Fe2Mn in No. 164 by vdW-DF2 → net magnetic moment 1.7 μB/atom
AlCu3Ti2 in No. 194, (10-10) slab, film 4.3 angstroms in thickness by r2SCAN+D3(BJ) → net magnetic moment 0.6 μB/atom